First-principles data

In5P3AsSb (R3m), (11-20) surface, 6.5 Å film by PBE => mean nearest-neighbour distance 2.616 angstrom, distance between the top and bottom atomic planes of the slab 5.361 angstrom, shortest interatomic contact 2.542 angstrom
tetragonal HfZrC₂ (P4/mmm, #123), (110) face, 4.6 Å thick by LDA => mean nearest-neighbour distance 2.183 angstrom, distance between the top and bottom atomic planes of the slab 2.223 angstrom, shortest interatomic contact 2.159 angstrom
ThCr2Si2-type BaRu₂As₂, (101) face, 3.9 Å thick by PBEsol => mean nearest-neighbour distance 2.592 angstrom, distance between the top and bottom atomic planes of the slab 2.929 angstrom, shortest interatomic contact 2.348 angstrom
rhombohedral Bi (R-3m), (0001) surface, 3.9 Å film by r2SCAN => mean nearest-neighbour distance 3.083 angstrom, distance between the top and bottom atomic planes of the slab 1.629 angstrom, shortest interatomic contact 3.083 angstrom
CaO, (001) film, about 14 Å thick, with Sr for the outermost Ca by PBEsol => mean nearest-neighbour distance 2.386 angstrom, vertical height h between the lowest and highest atoms 12.21 angstrom, first-neighbor distance from a substitutional site to the film's host atoms 2.392 angstrom
Ga2Al3Sb5 (R3m), (11-20) surface, 4.4 Å film by PBE => mean nearest-neighbour distance 2.645 angstrom, distance between the top and bottom atomic planes of the slab 2.801 angstrom, shortest interatomic contact 2.642 angstrom
trigonal WSTe (P3̄m1, #164), freestanding sheet, number of layers: 3 by rev-vdW-DF2 => mean nearest-neighbour distance 2.537 angstrom, vertical height h between the lowest and highest atoms 16.78 angstrom, avg. interlayer spacing 6.686 angstrom
rutile (TiO₂), (100) face, 11.5 Å thick by PBEsol => mean nearest-neighbour distance 1.871 angstrom, distance between the top and bottom atomic planes of the slab 11.07 angstrom, shortest interatomic contact 1.832 angstrom
A-type La₂O₃, (0001) face, 12.1 Å thick by r2SCAN => mean nearest-neighbour distance 2.429 angstrom, distance between the top and bottom atomic planes of the slab 10.35 angstrom, shortest interatomic contact 2.349 angstrom
trigonal Nb₂C (P3̄m1, #164), (112̄0) face, 12.5 Å thick by PBE => mean nearest-neighbour distance 2.145 angstrom, distance between the top and bottom atomic planes of the slab 10.81 angstrom, shortest interatomic contact 2.087 angstrom
rhombohedral As₂Se₃ (R3̄m, #166), freestanding sheet, number of layers: 2 by PBE+D3(BJ) => mean nearest-neighbour distance 2.656 angstrom, vertical height h between the lowest and highest atoms 15.53 angstrom, avg. interlayer spacing 9.098 angstrom
orthorhombic Ga₂AlN₃ (Imm2, #44), (010) face, 4.7 Å thick by PBEsol => mean nearest-neighbour distance 1.856 angstrom, distance between the top and bottom atomic planes of the slab 3.143 angstrom, shortest interatomic contact 1.841 angstrom
ZrVWC2 (R3m), (11-20) surface, 9.3 Å film by PBEsol => mean nearest-neighbour distance 2.057 angstrom, distance between the top and bottom atomic planes of the slab 7.995 angstrom, shortest interatomic contact 1.940 angstrom
orthorhombic FeCoB (Fmmm, #69), (110) face, 5.3 Å thick by PBEsol => mean nearest-neighbour distance 2.029 angstrom, distance between the top and bottom atomic planes of the slab 4.629 angstrom, shortest interatomic contact 1.965 angstrom
hexagonal Co₂AsI (P6̄m2, #187), (112̄0) face, 9.0 Å thick by PBEsol => mean nearest-neighbour distance 2.371 angstrom, distance between the top and bottom atomic planes of the slab 8.035 angstrom, shortest interatomic contact 2.251 angstrom
ε-Ag₃Sn, (100) face, 7.3 Å thick by PBE => mean nearest-neighbour distance 2.979 angstrom, distance between the top and bottom atomic planes of the slab 5.101 angstrom, shortest interatomic contact 2.916 angstrom
MnP-type CrP (Pnma), (001) surface, 8.9 Å film by PBE (remark: doubtful) => mean nearest-neighbour distance 2.315 angstrom, distance between the top and bottom atomic planes of the slab 8.292 angstrom, shortest interatomic contact 2.298 angstrom
monoclinic CdMgCl₄ (C2/m, #12), freestanding sheet, number of layers: 5 by PBE+D3(BJ) => mean nearest-neighbour distance 2.542 angstrom, vertical height h between the lowest and highest atoms 26.33 angstrom, avg. interlayer spacing 5.865 angstrom
pyrite-type CoTe₂, (110) face, 8.9 Å thick by PBE => mean nearest-neighbour distance 2.517 angstrom, distance between the top and bottom atomic planes of the slab 8.692 angstrom, shortest interatomic contact 2.441 angstrom
BiF3 (Pnma), (010) surface, 7.2 Å film by PBEsol => mean nearest-neighbour distance 2.240 angstrom, distance between the top and bottom atomic planes of the slab 6.245 angstrom, shortest interatomic contact 2.224 angstrom
monoclinic HfZrAs₂Br₂ (P2/m, #10), freestanding sheet, 1 layer thick by PBE+D3(BJ) => mean nearest-neighbour distance 2.678 angstrom, vertical height h between the lowest and highest atoms 3.578 angstrom, unit-cell parameter a 3.532 angstrom, unit cell dimension b 6.513 angstrom
monoclinic Hf₂ZrSe₄Te₂ (C2/m, #12), freestanding sheet, 1 layer thick by PBE+D3(BJ) => mean nearest-neighbour distance 2.713 angstrom, vertical height h between the lowest and highest atoms 3.646 angstrom, unit-cell parameter a 3.792 angstrom, unit cell dimension b 19.75 angstrom
monoclinic W₂MoSi₆ (C2/m, #12), (100) face, 11.8 Å thick by PBE => mean nearest-neighbour distance 2.509 angstrom, distance between the top and bottom atomic planes of the slab 11.37 angstrom, shortest interatomic contact 2.356 angstrom
tetragonal CaLi₂ (I4/mmm, #139), (100) face, 17.1 Å thick by PBEsol => mean nearest-neighbour distance 3.150 angstrom, distance between the top and bottom atomic planes of the slab 15.43 angstrom, shortest interatomic contact 2.978 angstrom